Computed values

Q: What does HSE06+D3 give for Pb2Bi2Se5 (space group P-3m1)?
A: The formation energy is -0.5 eV/atom.